B3PW91 run on YGaH4F2 in I4/mmm finished: calculated energy band gap = 3.67 eV
PBEsol+U run on ZrNi4In in F-43m finished: calculated energy band gap = 0.00 eV
PBEsol run on Ta2W5 in C2/m, +1% (001) biaxial strain finished: electronic density of states near the Fermi level (within about 0.2 eV) = 0.407 states/eV per atom, energy difference ΔE with respect to the unstrained lattice = 4.795 meV atom⁻¹, half-trace of the in-plane stress tensor (compression negative) = 4.788 GPa
HSE06 run on Cu4NiSi2S7 in C2, at 3 GPa finished: total magnetic moment per atom = 0.14 μB per atom
HSE06 run on MgB2GeO6 in R-3 finished: ΔEf = -2.41 eV/atom
PET-OMat-S (machine-learned potential) run on Pt6Cu2Zn in Fmmm, keeping the Au6Cu2Zn lattice finished: G_Hill = 35.75 GPa, Hill-averaged Young's modulus = 97.08 GPa, Poisson's ratio (Voigt–Reuss–Hill average) = 0.358, aggregate compressional wave velocity VP = 3.223 km/s, polycrystalline transverse sound velocity = 1.517 km/s, elastic Debye temperature θD = 201.0 K
MS0 run on CeLi2In in P4/mmm finished: average volume per atom = 20.3 Å³/atom
G0W0+BSE run on C8H2Cl4O4 in C2/m, at 6 GPa finished: binding energy of the lowest Q = 0 exciton = 1.215 eV, lowest bright exciton energy = 4.034 eV, n(589 nm) with excitonic effects = 1.986
PBEsol run on PtCoCu6 in P4/mmm, +1.6% (001) biaxial strain finished: total magnetic moment per atom = 0.17 μB per atom
rVV10 run on VZr4S6Se4 in P3m1 finished: total magnetic moment per atom = 0.07 μB per atom
TPSS run on InScN2 in Pmc2_1 finished: calculated energy band gap = 1.61 eV
rev-vdW-DF2 run on In2B3N4As in Imm2, +4.5% biaxial strain in the (001) plane, other dimensions held finished: energy difference ΔE with respect to the unstrained lattice = 44.52 meV atom⁻¹, half-trace of the in-plane stress tensor (compression negative) = 12.57 GPa
r2SCAN run on Pb3HgTe4 in R-3m finished: average volume per atom = 33.1 Å³/atom
rev-vdW-DF2 run on GeBi4Se7 in P-3m1 (remark: doubtful: the gap is so narrow that the bands may be inverted) finished: direction-averaged hole mass mh (harmonic mean) = 0.150 m_e
HISS run on Ta8Co2AlGa in P422 finished: calculated energy band gap = 0.00 eV
PET-OMat-S (machine-learned potential) run on La2YBiTe2 in Imm2 finished: average volume per atom = 33.4 Å³/atom
r2SCAN run on Hf4CoNi3Ge4 in I-42m, -2% biaxial strain in the (001) plane finished: average volume per atom = 14.9 Å³/atom
vdW-DF-C09 run on SrCu2GeSb2 in P-3m1, -2% biaxial strain in the (0001) plane finished: electronic density of states near the Fermi level (within about 0.2 eV) = 0.115 states/eV per atom
PET-OMAD-S (machine-learned potential) run on In3BN4 in P-6m2 finished: ΔEf = 0.50 eV/atom
PBEsol run on Gd2Cu2S5 in P4_2/m finished: single-crystal elastic constant C13 = 56.23 GPa, single-crystal elastic constant C33 = 157.8 GPa, single-crystal elastic constant C44 = 3.86 GPa, largest local magnetic moment (spin contribution) = 6.884 Bohr magnetons, Poisson's ratio (Voigt–Reuss–Hill average) = 0.416
MACE-MPA-0 (machine-learned potential) run on Nb2Cu3Ti in P6_3/mmc (remark: without LO-TO splitting) finished: highest-frequency Γ mode without LO–TO splitting = 311 1/cm
PBEsol run on PbHgSSe in P3m1 (remark: doubtful) finished: ⟨ε∞⟩ = 9.832, long-wavelength refractive index n∞ averaged over polarisation directions = 3.136
WC run on CrBO4 in I-4 finished: total magnetic moment per atom = 0.17 μB per atom
SevenNet-l3i5 (machine-learned potential) run on CaBi2ZrO6 in P-6m2 (remark: without LO-TO splitting) finished: highest-frequency Γ mode without LO–TO splitting = 626 1/cm
PBEsol run on Cu2InGaO4 in P-6m2 (remark: doubtful) finished: direction-averaged hole mass mh (harmonic mean) = 2.952 m_e
r²SCAN+D4+SOC run on Ba2Cu6In in P-3m1 finished: average volume per atom = 20.0 Å³/atom
PBEsol run on Sr4In2C in I4_1/amd finished: ΔEf = -0.05 eV/atom
HSE06 run on B4N2PSb in Cm (remark: doubtful: it includes the strain energy of another functional's geometry) finished: ΔEf = 0.04 eV/atom
HSE06 run on Zr2N2Te in Immm, (001)-plane biaxial strain: +3%, cell clamped out of plane finished: onset energy of strong light absorption (abs. coeff. 10/μm) = 3.007 eV, reflectance R at λ = 589 nm = 26.18 %, n at 589 nm = 3.094, k (589 nm) = 0.056, n at 193 nm = 1.873, k (193 nm) = 1.536
r2SCAN run on Ca2Zn4AlSi3 in C222 (remark: doubtful) finished: electronic density of states near the Fermi level (within about 0.2 eV) = 0.199 states/eV per atom
Stillinger-Weber (force field) run on Zn8S5Se2Te in P3m1 (remark: without LO-TO splitting) finished: highest-frequency Γ mode without LO–TO splitting = 454 1/cm
PET-OMat-S (machine-learned potential) run on Mn2Pt3Pd3 in P1 (remark: doubtful) finished: average volume per atom = 15.2 Å³/atom